{"compound": "monoclinic CoBa₃O₄", "space_group": "C2/c", "method": "r²SCAN+U", "magnetization M [Bohr magnetons per atom]": 0.4}
{"compound": "BaCrP2O7", "space_group": "P-1", "method": "r²SCAN+U", "magnetization M [Bohr magnetons per atom]": 0.0}